| Compound | Symmetry | Case | Method | Remark | Result |
|---|---|---|---|---|---|
| aqueous [Ru(NCS)(H2O)5]²⁺ | - | octahedral, doublet, ligand bound by 1 N; ligand, in any protonation state: thiocyanate | B3LYP-D4/C-PCM with no outer waters | - | maximum harmonic frequency ω_max 3786 cm⁻¹ |
| Sn at the coincidence interface of Mo(110) with β-Si3N4(0001) | - | one solute atom per 1.05 nm², matched at 15:2 surface cells, rotated by 19.5°, Si3N4 strained by 3.6% and 1.5% | r2SCAN meta-GGA | this method missed its lab check; an idealized interface, with no sites tried inside the Si3N4; the fracture surfaces are metastable | ΔW_sep per solute atom (Rice-Wang), solute on the Mo fracture surface, negative for embrittlement -1.33 eV; solute-induced change in work of separation, with the solute on the Mo side after fracture -0.20 J/m2 |
| 2H-tungsten diselenide | - | interstitial H, 2H polytype, at the measured lattice, charge +1, D3h symmetry, local vibrational mode: the highest of 2, 2-fold degenerate | r2SCAN meta-GGA | - | mode kinetic energy fraction on the defect H 1 |
| SiCl2/PtSi(011), Si-terminated, axes b < a < c | - | - | rev-vdW-DF2 | - | shortest adsorbate-surface Si-Si bond length 2.45 Å; d_min(Si–Pt), adsorbate Si to surface Pt 2.46 Å; longest intra-adsorbate Cl-Si bond length 2.10 Å |
| (101)-twinned MnP-type NiSi with Si replaced by B at the twin boundary | - | solute coverage 0.99 atoms/nm² | PBEsol + Landauer transport | the same calculation in r2SCAN missed its lab check on pure metals' clean boundaries; a lower structure may exist; may not be converged | change in specific resistance relative to the clean grain boundary 0.14 fΩ m²; AR 1.75 fΩ m²; mean electron reflection probability 52.5 %; specific Landauer conductance (per unit area) 0.3002 ×10¹⁵ S/m² |
| amorphous In-Zn oxide (In:Zn = 1:2) | - | Zn atom (bonded to 4 O; 3.95 Å from the defect) at an O vacancy (charge 0; the missing O was bonded to 3 In and 1 Zn; nearest metals In at 1.2 Å, Zn at 2.1 Å, In at 2.3 Å, In at 3.1 Å and In at 3.2 Å) | r2SCAN meta-GGA | such values missed their lab check; a learned potential made the glass; the structure isn't a minimum in HSE06 | QCC C_Q for Zn-67 18.1 MHz; electric-field-gradient (EFG) asymmetry η 0.88 |
| 3-atom nickel nucleus on the surface of monolayer MoS2 | - | lowest-energy geometry found, no chemical reaction with the support | rev-vdW-DF2 | the same calculation in r2SCAN+rVV10 missed its lab check; the program warned about an electronic state | per-atom atomization energy of the supported cluster, to free atoms and the bare surface 3.51 eV |
| a free-standing (100) film of 4 cation layers cut from polar orthorhombic (Pca21) ZrO2 | - | polar axis c, in-plane lattice relaxed, with areas as cut, bare | HSE06 on r2SCAN+rVV10 geometries | this method missed its lab check; the k-mesh can miss a band edge | bulk-based ionization potential (IP) of the surface with higher E_vac 9.08 eV; ionization energy from the bulk VBM at the surface with the lower vacuum level 8.66 eV |
| melt-quenched amorphous InGaZnO4 (quench rate 270 K/ps) | - | O atom (bonded to 4 In; 3.45 Å from the defect) at an O vacancy holding one H (charge +1; as H on metal; the missing O was bonded to 2 In and 2 Zn; nearest metals Zn at 2.0 Å, Zn at 2.0 Å, In at 2.1 Å, Zn at 3.2 Å and Ga at 3.3 Å) | r2SCAN meta-GGA | not checked against measurements; a learned potential made the glass; includes a lasting rearrangement of the glass; without the cell's charged background, about 0.2 eV higher per unit of positive charge; with the core hole its sign may differ | initial-state ΔBE(O 1s) vs. the O mean in the defect-free film 0.20 eV; initial-state O 1s core-level binding energy shift relative to the same atom in the defect-free structure 0.06 eV |
| NbB2 | P6/mmm | Cu migration by the vacancy mechanism, on Nb's site, paired with a vacancy of Nb | r2SCAN meta-GGA | not checked against measurements; the ideal crystal is unstable in this method | binding energy of the solute–vacancy pair (positive values mean binding) 0.15 eV |
| TiO2 in the rutile structure with Ti partially replaced by Al and Ta (1 and 1, respectively, in 8 formula units) | - | lowest-energy configuration found, (110) film under +2% biaxial strain, space group P1, ideal rutile axes with a ≤ b, single domain, constant strain, 0 K | DFT (PBEsol) | the same calculation in r2SCAN+rVV10 missed its lab check; for one orientation of the dopants; seems to include a switch that may be irreversible; the cell is polar, so this may be a frozen ferroelectric's response; r2SCAN+rVV10 missed a lab check of how strain shifts anatase's soft mode; undoped rutile TiO2 comes out much too soft | induced polarization along the film normal at E = 1 MV/cm (softer bias polarity) 22.14 μC cm⁻²; stored energy density U (E = 1 MV/cm, out of plane, softer polarity) 4.44 J/cm³ |
| pristine (001) facet of C54-type TiSi2 | - | Si atom (in Cl2Si2; bonded to Cl and Si, and to 2 Si and 2 Ti of the surface; one of 2 alike) of reacted Si2Cl6 (split into Cl2Si2 (on Si and Ti), 3 × Cl (on Ti) and Cl (on Si and Ti)), surface concentration Γ = 0.64 nm⁻² | RPBE ΔSCF on r2SCAN+rVV10 geometries | its lab check passed, but had no case like this; the thin slab distorts; the surface is metastable, as it has a lower form; other products may be lower | Si 2p3/2 binding energy (referenced to the Fermi level, calibrated to one measured line) 99.81 eV; Si 2p3/2 core-level shift with respect to the substrate line 0.73 eV |
| the gas-phase reaction B(nPr)3 → B(nPr)2 + nPr | - | - | CCSD(T)//PBE0-D3(BJ) | not checked against measurements | enthalpy of bond dissociation at 298 K 413.4 kJ/mol |
| Rh at an Mo site in a-MoN | - | unweighted average over sites | RPBE on r2SCAN geometries | not checked against measurements; a learned potential made the glass; only 2 sites gave a value; sites were chosen for an easy hop of the host's atom | attractive interaction energy with a neighbouring Mo vacancy (negative if repulsive) 0.25 eV; activation energy of the vacancy hop relative to that of Mo itself (difference in barriers minus vacancy binding) -0.86 eV |
| one Sn atom on a free-standing graphene membrane with a F-terminated nanopore made by removing one six-membered ring, with 6 rim atoms bearing one F each | - | - | rev-vdW-DF2 on r2SCAN+rVV10 geometries | the same calculation in r2SCAN+rVV10 missed its lab check; a lower state that displaces an atom of the sheet isn't counted | E_sheet + E_free atom − E_sheet+atom at the most stable site 0.61 eV; energy of the most strongly bound site measured from the adatom state on the pristine sheet -0.14 eV |
| HfO2 (hafnium oxide) | No. 29 | Ar_i diffusion, path: the lowest for long-range travel along one line, charge 0 | r2SCAN meta-GGA | it may have changed its form; not checked against measurements | migration energy at -2% biaxial strain in the (001) plane 1.265 eV |
| Fe adatom on free-standing h-BN monolayer containing a four-atom nanopore (one N and its three nearest neighbours) with O in place of its 6 rim atoms | - | - | r2SCAN+rVV10 | not checked against measurements | trans-sheet penetration energy barrier measured from the as-landed position 0.72 eV |
| gas-phase ZrClBr fragmenting into ZrCl and atomic bromine | - | - | B2GP-PLYP-D3(BJ)//ωB97X-D3(BJ) | not checked against measurements; a ground state's spin is unsure | bond dissociation energy D_0 4.83 eV |
| RuTi | No. 221 | Mo diffusion via vacancies, Ru-site substitutional–vacancy pair, vacancy also on the Ru site | r2SCAN meta-GGA | - | Bader charge of Mo in the lowest-energy configuration -0.84 e; local magnetic moment on Mo in the most stable configuration 0.0 μ_B; relaxation volume Ω_rel of the lowest-energy state -1.5 Å3; minimum Mo-Ti distance in the ground state 2.64 Å; minimum Mo-Ru distance in the ground state 3.09 Å |
| β-Si3N4(0001) with 6.0 OH and 6.0 NH per nm², carrying the product of O-H* + MoO2Br2 → O-MoO2Br* + HBr | - | H2 adsorbed, simulation cell cross-section 1.50 nm² | transition-state theory on optB88-vdW//r2SCAN+rVV10 | not checked against measurements; the reference surface relaxed to a lower form; the slab has a lower form | log10[k_des,mol (s⁻¹)] at 350 °C 13.1; log10[k_des,mol (s⁻¹)] at 450 °C 13.1 |
| aqueous [RuF(OH)2(H2O)3]⁺ | - | octahedral, triplet | B3LYP-D4/C-PCM with no outer waters | - | maximum harmonic frequency ω_max 3792 cm⁻¹ |
| amorphous In-Ga oxide (In:Ga = 1:5) | - | Ga atom (neighbours O at 1.84, 1.84, 1.86 and 1.89 Å; nearest metal Ga at 2.92 Å; 4.32 Å from the defect) at an O vacancy (charge +1; the missing O was bonded to 1 In and 2 Ga; nearest metals Ga at 1.8 Å, In at 2.0 Å, Ga at 2.5 Å, Ga at 3.4 Å and Ga at 3.5 Å) | LAK on r2SCAN geometries | not checked against measurements; a learned potential made the glass; the isotropic part lacks core polarization | isotropic hyperfine coupling a_iso of gallium-69 105 MHz; smallest-magnitude principal value of the ⁶⁹Ga hyperfine tensor 101 MHz; principal value of A(⁶⁹Ga) with the second-largest magnitude 101 MHz; largest-magnitude ⁶⁹Ga A-tensor principal component 111 MHz |
| a-SiO2 slab with 4.1 surface OH per nm² | - | inhibitor layer of acetic acid (bound by AcOH + OH* → C2H3O2* + H2O), simulation cell cross-section 1.45 nm² | rev-vdW-DF2//r2SCAN+rVV10 | r2SCAN+rVV10 missed its lab check on layers' densities and losses; one patch of a glass that a learned potential made; the slab has a lower form | number of molecules per unit area at saturation (until sites run out or further molecules gain over 0.5 eV less than the first) 3.4 molecules per nm² |
| the reaction CCC(C)O* → CCCC* + O* on Ru(10-11) | - | - | RPBE//rev-vdW-DF2 | not checked against measurements | energy change of the surface reaction, each species adsorbed on its own -0.15 eV |